We ran PBEsol (partly with r²SCAN force constants) + T-matrix and Boltzmann transport on Sn on Ga's site in zinc-blende GaP in F-43m (charge +1, no free-carrier scattering, 1e20 defects/cm³) (remark: the same calculation in r2SCAN missed its lab check on dopants that give free carriers; the defect's scattering is probably a little low) and found that its phonon heat conductivity at a temperature of 200 K is 80.5 W m⁻¹ K⁻¹, its phonon heat conductivity at a temperature of 400 K is 41.3 W m⁻¹ K⁻¹ and its phonon heat conductivity at a temperature of 600 K is 27.6 W m⁻¹ K⁻¹.
We ran rev-vdW-DF2 on subsurface interstitial H under the ferromagnetic Co(0001) surface (2.1 H atoms/nm², most stable site up to 2.15 Å deep) and found that its lowest of the three vibrational frequencies of H (host atoms fixed) is 822 cm⁻¹, its frequency ν of the second stiffest of the three localized H modes with the host held fixed is 991 cm⁻¹ and its frozen-host frequency of the hardest of the three vibrational modes of the hydrogen atom is 994 cm⁻¹.
When Er on Sn's site in cassiterite (SnO2) is calculated with DD-RSH-CAM (remark: a lower state may be missing; this method missed its lab check on levels), the emission FWHM at 300 K for electron capture in charge state 0 is 0.69 eV.
We ran r2SCAN meta-GGA on slip by 1/6[11-2] on (111) in GaAs in F-43m (in the glide set, with 10×10²⁰ free holes per cm³) (remark: not checked against measurements) and found that its γ_usf with in-plane atomic positions held fixed and relaxation along the plane normal is 1062 mJ/m², its fractional slip displacement at the energy maximum, relaxed only along the plane normal is 0.5, its τ_max (relaxed only along the normal) is 14.97 GPa and its γ-surface energy at the full slip vector, atoms relaxed only perpendicular to the slip plane is 50.4 mJ/m².
We ran r2SCAN meta-GGA on slip by 1/2[1-10] on (111) in NiSi2 in Fm-3m (between atomic planes 1.55 Å apart, under 3% compressive strain along the plane's normal, counting the work against that constant stress) and found that its slip vector magnitude is 3.809 Å.
We ran r²SCAN+rVV10 on a free-standing β-Ga2O3 (100) slab (C2/m phase) with 6 cation layers (indexed on a 12.2 × 3.0 × 5.8 Å cell, 2×1 cell, bare) (remark: not checked against measurements) and found that its mean bond length in cation plane 1 from each surface, averaged over both sides is 1.920 Å, its mean bond length in cation plane 2 from each surface, averaged over both sides is 1.928 Å and its mean bond length in cation plane 3 from each surface, averaged over both sides is 1.931 Å.
When an In atom (bonded to 6 O; 2.66 Å from the defect) at interstitial H (charge +1; as a hydroxyl; nearest metals In at 2.7 Å, In at 2.7 Å, In at 2.8 Å, In at 3.0 Å and In at 3.1 Å) in amorphous InGaZnO_x (In/Ga/Zn molar ratio 4/1/1) is calculated with LAK on r²SCAN geometries (remark: such values missed their lab check, which had only other elements; a learned potential made the glass; the structure isn't a minimum in HSE06; includes a lasting rearrangement of the glass), the C_Q(¹¹⁵In) is 142 MHz.
When the reaction CH2CHCHC* → CHCHCHC* + H* on Ru/Si-terminated CsCl-type RuSi(110) is calculated with rev-vdW-DF2 (remark: this method missed its lab check), the transition-state energy relative to the adsorbed reactant is 0.85 eV.
When gaseous PbOF2 (name: difluorooxolead) is calculated with r²SCAN-D4//ωB97X-D3(BJ) (remark: not checked against measurements; not a one-electron transition, so may not be a spectrum's first strong band), the first VDE of the corresponding monoanion is 4.38 eV.
When the polar Pca2₁ phase of Hf0.5Zr0.5O2 with 18.8 cat.% Sn (stress-free, one quasi-random Hf13Zr13Sn6O64 cell) is calculated with r²SCAN+rVV10 (remark: not checked against measurements), the a is 5.279 Å, the unit-cell dimension along the b axis is 5.027 Å and the lattice constant c is 5.072 Å.
When Tl at the Σ5 symmetric tilt grain boundary on the (310) plane with [001] tilt axis in fcc Au (one solute atom per 0.54 nm²) is calculated with r2SCAN meta-GGA (remark: not checked against measurements), the segregation energy to the free surface, referenced to a substitutional solute in bulk Au, most favourable site on either fracture surface (negative favours segregation) is -1.43 eV.
When the dissociation of Mo((CH3)3CNH)(NH2)* into Mo(NH2)* and (CH3)3CNH* on Mo/N-terminated β-Mo2N(001) is calculated with optB88-vdW//rev-vdW-DF2 (remark: the same calculation in rev-vdW-DF2 missed its lab check; the program warned about an electronic state), the transition-state energy relative to the adsorbed reactant is 1.08 eV.
We ran HSE06 on r²SCAN geometries on an O atom (bonded to 1 In and 2 Ga; 2.85 Å from the defect) at an O vacancy (charge +2; the missing O was bonded to 1 In and 2 Ga; nearest metals In at 1.9 Å, Ga at 2.0 Å, Ga at 2.1 Å, In at 3.3 Å and In at 3.4 Å) in amorphous oxide of In and Ga in the atomic ratio 1:2 (remark: such values missed their lab check; a learned potential made the glass; includes a lasting rearrangement of the glass) and found that its ¹⁷O quadrupolar coupling constant C_Q is 5.92 MHz.
When S-for-Al substitution at the (211) twin boundary in θ-CuAl2 (substituting for Al 2.4 Å from the boundary plane, one solute atom per 0.74 nm²) is calculated with r2SCAN meta-GGA (remark: not checked against measurements; the solute relaxes over 1 Å off that site), the E_seg relative to a substitutional site in bulk CuAl2 (negative if bound) is -0.17 eV.
We ran r²SCAN+rVV10 on one Cr atom on defect-free freestanding single-layer 1H-MoTe2 (at the transition state for passing through) (remark: the top is a crossing of two electronic states) and found that its normal distance to the central plane of the 2D layer is 1.63 Å, its Bader charge of Cr is 0.58 e, its Hirshfeld-partitioned spin magnetization on Cr is 3.57 Bohr magnetons, its total spin moment M_tot is 4 Bohr magnetons, its shortest Cr-Te distance is 2.45 Å and its shortest Cr-Mo distance is 2.69 Å.
We ran DD-PBE0 on HSE06 geometries on the V(Mg)-H(i) associate in rock-salt MgO (charge +1, spin 1, about Cs symmetry, nucleus: O with 5 Mg at 2.12 to 2.23 Å, 2.96 Å from the atom with the most spin) (remark: HSE06, which gave the structure, may spread the hole too far) and found that its isotropic part of the ¹⁷O hyperfine tensor is -24.4 MHz, its uniaxial hyperfine constant b of the oxygen-17 nucleus (A∥ = a + 2b) is -59.4 MHz, its e²qQ/h for ¹⁷O is -15.3 MHz and its local spin population from Voronoi analysis is 0.804 electrons.